{"formula": "La2InS4Cl", "sg": "Pbam", "case": "start: r²SCAN", "xc": "G0W0 from r2SCAN", "minimum direct G0W0 band gap (r2SCAN starting point) [eV]": 2.63, "r2SCAN-based G0W0 direct–fundamental gap difference [eV]": 0.13}
{"formula": "TaK₃S₄", "sg": "I4̄3m", "case": "start: r²SCAN", "xc": "G0W0 from r2SCAN", "minimum direct G0W0 band gap (r2SCAN starting point) [eV]": 4.45, "r2SCAN-based G0W0 direct–fundamental gap difference [eV]": 0.00}
{"formula": "SnLa₂S₅", "sg": "Pbam", "xc": "G0W0 from r2SCAN", "minimum direct G0W0 band gap (r2SCAN starting point) [eV]": 0.84, "r2SCAN-based G0W0 direct–fundamental gap difference [eV]": 0.15}
{"formula": "MoH2S2", "sg": "P-6m2", "xc": "G0W0 from r2SCAN", "minimum direct G0W0 band gap (r2SCAN starting point) [eV]": 2.31, "r2SCAN-based G0W0 direct–fundamental gap difference [eV]": 0.19}